Calculated properties

compound, space group, system, theory, theoretical widest gap near the Fermi level [eV], theoretical gap between filled and empty levels [eV]
B2Mg3O6, "Pnnm, #58", "Cu_Mg defect (site 2 of 2), 1/12 substitution", DFT-PBEsol, 3.332, 0.197